HfTiMnNi (P4mm) was studied in MS-PBEl, where its electronic DOS in a window of about ±0.2 eV centered on the Fermi energy equals 0.659 states/eV per atom and its average Fermi velocity equals 3.522 10⁵ m/s. Ba2As (Fm-3m) was studied in AM05, where its electronic DOS in a window of about ±0.2 eV centered on the Fermi energy equals 0.775 states/eV per atom and its average Fermi velocity equals 3.572 10⁵ m/s. B₂CrRe (Amm2, #38) was studied in WC, where its electronic DOS in a window of about ±0.2 eV centered on the Fermi energy equals 0.606 states/eV per atom and its average Fermi velocity equals 4.294 10⁵ m/s. Ag₂AlCaS₄ (I-42m, #121) was studied in MS2 (remark: doubtful: the average over energy may be far from the value at the Fermi level itself, and can even change the other way), where its electronic DOS in a window of about ±0.2 eV centered on the Fermi energy equals 0.315 states/eV per atom.